crystal  space group  case  theory  remark  result
non-crystalline In–Ga–Zn oxide with [In]:[Ga]:[Zn] = 1:2:1  -  O atom (bonded to 1 In and 2 Ga; 2.92 Å from the defect) at an O vacancy (charge 0; the missing O was bonded to 1 In, 2 Ga and 1 Zn; nearest metals Ga at 1.6 Å, In at 1.6 Å, Zn at 1.9 Å, Ga at 3.2 Å and Ga at 3.2 Å)  r2SCAN meta-GGA  such values missed their lab check; a learned potential made the glass; includes a lasting rearrangement of the glass  quadrupole coupling C_Q of ¹⁷O 5.25 MHz; field-gradient asymmetry η 0.69
HBr on a TiN(111) slab whose next N layer is fully exchanged for O  -  not dissociated, surface concentration 1.08E14 cm-2  r2SCAN+rVV10  an idealized termination  deformation energy of the surface 0.01 eV; deformation energy of the adsorbate 0.00 eV; interaction energy of the deformed adsorbate and surface -0.21 eV; nonlocal dispersion term of the adsorption energy -0.12 eV; zero-point energy change on adsorption 0.03 eV; highest harmonic wavenumber of the adsorbate 2516 cm-1
monoclinic HfO2(-111) hydroxylated to 2.3 bridged and 2.3 terminal OH groups/nm²  -  C atom (in C6H18N3Zr; bonded to 3 H and N; one of 6 alike) of reacted Zr(NMe2)4 (split into C6H18N3Zr (on Hf and O) and C2H7N (with H from the slab, with no bond to the surface)), surface coverage 0.76 nm⁻²  r2SCAN+rVV10  other products may be lower  shortest bond length C-H 1.09 Å; longest bond length C-H 1.10 Å; bond length C-N 1.44 Å; height above the adsorbate-free surface's top heavy atom 4.1 Å
Si(110) surface with its remaining dangling bonds terminated by H  -  reaction SbH3(g) → SbH2* + H* (dissociative adsorption) at two top atoms that surface each other across a trough (bare Si and bare Si), 1.25 nm² surface cell  r2SCAN+rVV10  -  zero-point correction to the reaction energy (from the separated reactants to the product) 0.09 eV
methylated amorphous SiO2 (a model of SiOCH), with 2.8 Si-CH3 and 1.4 OH per nm²  -  reaction C6H15Si* + H2 → C6H16Si + H* at a full inhibitor layer of butyl(dimethylamino)dimethylsilane (bound by SiMe2(nBu)(NMe2) + H* → SiC6H15* + C2H7N; 0.7 per nm²), 1.45 nm² cell  r2SCAN+rVV10  this method missed its lab check on layers' densities and losses; one patch of a glass that a learned potential made; the slab may have a lower form  activation barrier (from the adsorbed state) 2.58 eV; transition-state energy (relative to the separated reactants) 2.55 eV; reaction energy (from the separated reactants to the adsorbed products) 1.08 eV; reaction energy (from the separated reactants to the separated products) 1.66 eV; desorption energy of the gaseous product 0.58 eV
amorphous Al2O3 with 7.2 OH per nm²  -  reaction O-H* + MoO2Cl2 → O-MoO2Cl* + HCl at a full inhibitor layer of CF3COOH (bound by CF3COOH + OH* → C2O2F3* + H2O; 3.6 per nm²), 1.11 nm² cell, gas at 10 Pa  transition-state theory on rev-vdW-DF2//r2SCAN+rVV10  not checked against measurements; an unconfirmed saddle; one patch of a glass that a learned potential made; other bonds change too; the slab has a lower form; with estimated vibrations  log10 of the reverse rate constant in s⁻¹ (400 °C) 6.7
BOH(a) → OH(a) + B(a) on the W(110) facet  -  -  rev-vdW-DF2  this method missed its lab check  activation barrier from the adsorbed reactant 1.23 eV
cyclo[C(CH2CH3)CH2CH2CH2CH] adsorbed on Rh(111)  -  -  r2SCAN+rVV10//rev-vdW-DF2  the same calculation in rev-vdW-DF2 missed its lab check; the slab's lower magnetic state isn't used  adsorption energy (negative if bound) -1.82 eV; formation energy (against CH4(g) and H2(g)) 4.84 eV
excess Zn atom in non-crystalline Ti42C17N41  -  relaxed from the largest voids, site-averaged  r2SCAN meta-GGA  this method missed its lab check; a learned potential made the glass; single hops understate the barrier to diffusion  barrier of the easiest single hop 0.84 eV; solution energy at the easiest hop's saddle (against bulk Zn) 1.39 eV
HCl + GeCl2(OH)(OGeH3) → GeH3(OH) + GeCl3(OH) (in water)  -  un-ionized molecules at 1 M in pure water, without explicit solvation  r2SCAN-D4/SMD//B3LYP-D4  checked against only a few measurements  Gibbs energy of reaction at 25 °C -19.7 kJ/mol
bare amorphous InGaZnO4  -  C atom (in C2H5; bonded to 3 H and C) of reacted AlEt3 (split into C4H10Al (on O) and C2H5 (on Ga)), coverage 0.86 per nm²  r2SCAN ΔSCF on r2SCAN+rVV10 geometries  its lab check passed, but had no case like this; one small patch, and a learned potential made the glass; other products may be lower  core-level C 1s binding energy (from the vacuum level of the adsorbate-free surface, calibrated to one measured line) 290.62 eV
fcc Ir  Fm-3m  Be on Ir's site  GGA-PBEsol  this method missed its lab check  change in formation energy at a hydrostatic volume change of -1.5% -140 meV; change in formation energy at a hydrostatic volume change of +1.5% 125 meV; change in formation energy at -2% biaxial strain in the (111) plane -335 meV; change in formation energy at +2% biaxial strain in the (111) plane 196 meV; change in formation energy at -1% strain under uniaxial stress along [100] -45 meV; change in formation energy at +1% strain under uniaxial stress along [100] 31 meV
near-interface O vacancy with H incorporated in an amorphous Al2O3/bixbyite In2O3(001) stack  -  site in bixbyite In2O3, depth 7.3 Å, origin at interface 1  HISS  one site in one model; shallow levels aren't counted; the passivant doesn't stay bonded at the defect; its depth differs with its charge  stable charge with the Fermi level at the VBM of bixbyite In2O3 3 e; stable charge with the Fermi level at the CBM of bixbyite In2O3 1 e
clean Ru(0001)  -  reaction HfCl4 → HfCl3* + Cl* at a full inhibitor layer of aniline (bound by aniline → C6H6N* + ½ H2; 1.9 per nm²), 1.57 nm² supercell  optB88-vdW//r2SCAN+rVV10  not checked against measurements  transition-state energy (relative to the separated reactants) -2.78 eV; activation barrier (from the adsorbed state) 0.02 eV; shift of the transition-state energy by the inhibitor (inhibited less uninhibited surface, each at its best site) -0.54 eV; reaction energy (from the separated reactants to the adsorbed products) -2.98 eV
cubic yttria  -  complex formed by F replacing O and an O-site vacancy, charge +1, atom: O with 4 Y at 2.22 to 2.32 Å, 2.9 Å from the defect  HSE06 ΔSCF on r2SCAN geometries  such values missed their lab check  core-level O 1s binding-energy shift (relative to the perfect crystal) 0.38 eV
MoOCl4(a) → MoOCl3(a) + Cl(a) on the Mo(111) facet  -  -  optB88-vdW//rev-vdW-DF2  the same calculation in rev-vdW-DF2 missed its lab check; it probably has a faster way to split; no saddle, as the path falls straight to the products; a reactant or product has no intact minimum; further bonds break past the saddle  energy of the proposed path's top relative to the gas-phase reactant -6.57 eV
a 5-atom Mo cluster on Cu(100)  -  unreacted with the surface  RPBE  the same calculation in r2SCAN+rVV10 missed its lab check; rests on an intact structure that is metastable against reacting with the surface  energy of the heaped or upright form less the flat-lying form -0.49 eV
amorphous In-Zn oxide (In:Zn = 1:1)  -  O atom (bonded to 3 In; 2.10 Å from the defect) at an O vacancy (charge +2; the missing O was bonded to 3 In and 1 Zn; nearest metals In at 2.1 Å, Zn at 2.5 Å, In at 2.6 Å, In at 2.6 Å and In at 3.5 Å)  r2SCAN meta-GGA  such values missed their lab check; a learned potential made the glass; includes a lasting rearrangement of the glass  quadrupole coupling C_Q of ¹⁷O 4.76 MHz; field-gradient asymmetry η 0.48
L12 Al3Sc Σ5 (210)[001] symmetric tilt boundary with S replacing Al  -  0.89 at/nm² of solute  GGA-PBEsol  not checked against measurements  segregation energy from the same sort of site in bulk Al3Sc (negative if bound) (most stable site) -1.22 eV
(103) twin interface in C54-phase TiSi2  -  cell setting with a < b < c  LAK + Landauer transport  the same calculation in r2SCAN missed its lab check on pure metals' clean boundaries  specific resistance 1.12 fΩ m²; mean electron reflection probability 39.9 %; Landauer conductance per area 0.3552 ×10¹⁵ S/m²
the reaction Al(N(CH3)2)(acac)* → Al(N(CH3)2)* + acac* on Al/Ir-terminated IrAl(110)  -  acac: acetylacetonate  harmonic transition-state theory on rev-vdW-DF2  this method missed its lab check on barriers; the saddle has no imaginary mode on a rigid slab; the surface itself rearranges; a much lower path may exist; DFT didn't follow the whole path  log10 of the forward rate constant in s⁻¹ (200 °C) -5.2; log10 of the forward rate constant in s⁻¹ (300 °C) -2.2; log10 of the forward rate constant in s⁻¹ (400 °C) -0.2; log10 of the backward rate constant in s⁻¹ (300 °C, per site at unit coverages) 6.8
hydroxylated monoclinic ZrO2(-111), with 4.5 bridging OH per nm²  -  reaction O-H* + Hf(MeCp)2Me(OMe) → O-Hf(MeCp)2(OMe)* + CH4 (Hf(MeCp)2Me(OMe) = methoxo(methyl)bis(methylcyclopentadienyl)hafnium), 1.33 nm² cell  r2SCAN+rVV10  other bonds change too  length of the new Hf-O bond in the product 1.92 Å
non-crystalline In–Ga–Zn oxide with [In]:[Ga]:[Zn] = 2:1:1  -  O atom (bonded to 1 In, 1 Ga and 1 Zn; 3.17 Å from the defect) at an O vacancy (charge +2; the missing O was bonded to 2 In and 2 Zn; nearest metals Zn at 2.2 Å, Zn at 2.4 Å, In at 2.5 Å, In at 2.7 Å and Ga at 2.9 Å)  r2SCAN meta-GGA  such values missed their lab check; a learned potential made the glass; includes a lasting rearrangement of the glass  quadrupole coupling C_Q of ¹⁷O 5.95 MHz; field-gradient asymmetry η 0.58
MeOH adsorbed on Si0.5Ge0.5(100), with OH on each dimer's Si and H on its Ge, on alternate sides of the row  -  not dissociated, surface concentration 0.82E14 cm-2  ωB97M-V//r2SCAN+rVV10  not checked against measurements; one random arrangement of the alloy  adsorption energy (negative if bound) -0.69 eV